{"formula": "K₂O₆SbTa", "sg": "#123", "xc": "MACE-MPA-0 (machine-learned potential)", "c44 [GPa]": 94.15, "ν (Hill average)": 0.216, "polycrystalline P-wave velocity [km/s]": 7.066, "S-wave velocity of the polycrystalline material [km/s]": 4.253, "ΘD (elastic) [K]": 594.7}